Calculated properties

Formula & Symmetry & Theory & Remark & Formation energy per atom [eV/atom] & measured \\
\hline
Zr4RuAlC2 & P-6m2 & PBEsol & - & -0.60 & - \\
Pd$_{10}$Sn$_2$Te$_3$Se & Amm2 & r2SCAN+D3(BJ) & - & -0.44 & - \\
Ca$_2$Cu$_2$Ga & Immm & r2SCAN & - & -0.30 & - \\
SrScIn & P4/nmm & PBEsol & - & -0.34 & - \\
MoRuAl$_4$ & Cmmm & vdW-DF-cx & doubtful: it includes the strain energy of another functional's geometry & -0.31 & - \\
ramsdellite TiO2 & Pnma & OFR2 & doubtful: it includes the strain energy of another functional's geometry & -3.15 & TiO2 (phase not stated): formation enthalpy -939.7 kJ/mol (298.15 K) \\
Cs$_3$Na$_5$Te$_8$ & Cm & r2SCAN & doubtful: it includes the strain energy of another functional's geometry & -0.86 & - \\
CaV$_2$O$_5$ & Cmcm & PBEsol & - & -2.60 & - \\